First-principles data

## tetragonal MnFe$_{6}$Co (space group P4/mmm), P4/mmm order with 100% unlike pairs
LDA results
remark: doubtful: it includes the strain energy of another functional's geometry
energy relative to the P4/mmm ordering with 0% unlike pairs: 6.650 meV atom⁻¹